{"formula": "CoGe3Ni2PdZr2", "sg": "Amm2, orthorhombic", "xc": "HSE", "remark": "doubtful: the cell and its end members may not have kept one structure", "E_mix (ref. Zr2CoPd3Ge3 and Zr2CoNi3Ge3, both Amm2) [meV/atom]": -9.716}